Computed values

* I4/mmm In(001) on P-421c Pd4S(001): r2SCAN+rVV10 ideal work of separation 3.12 J/m^2, shortest distance across the interface 2.55 Å, work function of In minus that of Pd4S -0.82 eV